DFT results

Formula & Symmetry & Case & Method & Remark & Result \\
\hline
Ag$_3$BiSe$_3$ & R3c & - & AM05 & - & V/N 23.0 Å3/atom \\
NbSn$_2$ (010) & Fddd & t$_{film}$ = 7.4 Å & DFT-PBE & doubtful: it includes the strain energy of another functional's geometry & surface formation energy 1.12 J/m2 \\